Computed values

DFT-r2SCAN gives Ag3Sn5 (space group Cm) a mean bond length between the Sn site and its 12 nearest neighbours of 3.350 Å.